Computed values

When MgZnSi2O6 (space group R3) is calculated with DFT-LDA, the softest optical mode frequency at q = 0 (negative if unstable) is 165.9 1/cm, the ε∞ (isotropic average) is 3.440, the long-wavelength refractive index n∞ averaged over polarisation directions is 1.855 and the birefringence Δn (ne − no) is 0.000.
We ran MACE-MPA-0 (machine-learned potential) on In3AlGaN5 (space group Cm) and found that its softest optical mode frequency at q = 0 (negative if unstable) is 77.78 1/cm.
When InGaAl4N6 (space group Cm) is calculated with PET-OMAD-S+D3(BJ) (machine-learned potential), the softest optical mode frequency at q = 0 (negative if unstable) is 101.8 1/cm.
We ran GFN1-xTB (tight binding) on Si5Ge3 (space group P-43m) (at 1 GPa) and found that its softest optical mode frequency at q = 0 (negative if unstable) is 75.71 1/cm.
When SnSi2Ge3 (space group Imm2) (-3% uniaxial strain along [010], other dimensions held) is calculated with DFT-LDA, the softest optical mode frequency at q = 0 (negative if unstable) is 57.97 1/cm.
We ran DFT (PBE) on CaSO4 (space group F-43m) (+2% uniaxial strain along [111], other dimensions held) and found that its softest optical mode frequency at q = 0 (negative if unstable) is 36.80 1/cm, its ε∞ (isotropic average) is 1.826, its long-wavelength refractive index n∞ averaged over polarisation directions is 1.351 and its birefringence Δn (ne − no) is 0.002. Experimentally, unstrained CaSO4 (anhydrite, Cmcm) has an electronic permittivity of 2.5 (polycrystal, at optical frequencies), a refractive index of 1.575 (at 589 nm, single value) and a size of the birefringence of 0.044 (at 589 nm, gamma minus alpha).
When Ta2RuN3 (space group P3) is calculated with MACE-MPA-0 (machine-learned potential), the softest optical mode frequency at q = 0 (negative if unstable) is 11.34 1/cm.
We ran MACE-MPA-0 (machine-learned potential) on La2FeAl8 (space group P4/mmm) and found that its softest optical mode frequency at q = 0 (negative if unstable) is 89.46 1/cm.
We ran DFT (PBE) on stannite Ag2ZnSnS4 (+5.4% shear strain between [110] and [001]) and found that its softest optical mode frequency at q = 0 (negative if unstable) is 43.83 1/cm.
When CdZnAsI (space group R3m) is calculated with PBE+D3(BJ), the softest optical mode frequency at q = 0 (negative if unstable) is 36.02 1/cm.
When Hf2ZrTiN4 (space group P2/m) is calculated with MACE-MPA-0 (machine-learned potential), the softest optical mode frequency at q = 0 (negative if unstable) is 85.38 1/cm.
We ran SevenNet-0 (machine-learned potential) on BaSi2 (space group P6/mmm) (at 2 GPa) and found that its softest optical mode frequency at q = 0 (negative if unstable) is -44.82 1/cm.
We ran PET-OMat-S (machine-learned potential) on Hf2Si2Ge3C (space group Fmm2) and found that its softest optical mode frequency at q = 0 (negative if unstable) is 54.68 1/cm.
When Ga2Al4NAs5 (space group P3m1) is calculated with GFN1-xTB (tight binding), the softest optical mode frequency at q = 0 (negative if unstable) is 30.52 1/cm.
We ran GFN1-xTB (tight binding) on fluorite-type CoSi2 (-1.2% uniaxial strain along [111]) and found that its softest optical mode frequency at q = 0 (negative if unstable) is 311.0 1/cm.
When In3GaSe3S (space group P3m1) (+1.5% biaxial strain in the (0001) plane) is calculated with PET-MAD-S 1.6+D3(BJ) (machine-learned potential), the softest optical mode frequency at q = 0 (negative if unstable) is 20.20 1/cm.
When AuNi3Sn4 (space group C2/m) is calculated with MACE-MPA-0 (machine-learned potential), the softest optical mode frequency at q = 0 (negative if unstable) is 61.44 1/cm.
We ran MACE-MPA-0 (machine-learned potential) on PtGe3Se2Te2 (space group C2/m) and found that its softest optical mode frequency at q = 0 (negative if unstable) is -70.89 1/cm.
When WSnS4 (space group Cmmm) is calculated with MACE-MPA-0 (machine-learned potential) (remark: doubtful: it relaxed to a cell whose proportions differ from the given one's by over 8%), the softest optical mode frequency at q = 0 (negative if unstable) is -73.91 1/cm.
When AlCu (space group R-3m) is calculated with SevenNet-0 (machine-learned potential), the softest optical mode frequency at q = 0 (negative if unstable) is 170.1 1/cm.
When MoTl2B2 (space group Imm2) is calculated with PET-MAD-S 1.6 (machine-learned potential), the softest optical mode frequency at q = 0 (negative if unstable) is 20.15 1/cm.
We ran optB88-vdW on magnesite (MgCO3) (+1% biaxial strain in the (0001) plane) and found that its softest optical mode frequency at q = 0 (negative if unstable) is 216.3 1/cm.
We ran PET-MAD-S 1.6 (machine-learned potential) on BaMgF2Br2 (space group Cm) and found that its softest optical mode frequency at q = 0 (negative if unstable) is 45.25 1/cm.
We ran CHGNet 0.3.0 (machine-learned potential) on cubic perovskite MgSnO3 and found that its softest optical mode frequency at q = 0 (negative if unstable) is -342.9 1/cm.
We ran PET-OMat-S (machine-learned potential) on fluorite-type PtSn2 (-2.4% biaxial strain in the (001) plane, other dimensions held) and found that its softest optical mode frequency at q = 0 (negative if unstable) is 128.1 1/cm.
We ran PET-OMat-S (machine-learned potential) on Li2Be2CTe (space group P4mm) (remark: doubtful: it relaxed to a cell whose proportions differ from the given one's by over 8%) and found that its softest optical mode frequency at q = 0 (negative if unstable) is 116.2 1/cm.
We ran PET-OMAD-S+D3(BJ) (machine-learned potential) on ScInN2 (space group R-3m) (+1% biaxial strain in the (10-10) plane) and found that its softest optical mode frequency at q = 0 (negative if unstable) is 144.4 1/cm.
When Na2BaMgP2O8 (space group P-3) (-1.5% biaxial strain in the (0001) plane) is calculated with DFT (PBE), the softest optical mode frequency at q = 0 (negative if unstable) is 86.98 1/cm, the ε∞ (isotropic average) is 2.798, the long-wavelength refractive index n∞ averaged over polarisation directions is 1.673 and the birefringence Δn (ne − no) is -0.002.
When wurtzite CuCl (space group P63mc) (+3% biaxial strain in the (0001) plane) is calculated with DFT-LDA, the softest optical mode frequency at q = 0 (negative if unstable) is 24.69 1/cm.
We ran r2SCAN+rVV10 on FeSe (space group P4/nmm) (on the lattice of FeTe) and found that its softest optical mode frequency at q = 0 (negative if unstable) is 144.8 1/cm.
When CuSe (space group P4/nmm) (-2.25% uniaxial strain along [100], other dimensions held) is calculated with PBE+D3(BJ), the softest optical mode frequency at q = 0 (negative if unstable) is 115.5 1/cm.
We ran PET-MAD-S 1.6 (machine-learned potential) on GaAlP2 (space group P-4m2) and found that its softest optical mode frequency at q = 0 (negative if unstable) is 125.4 1/cm.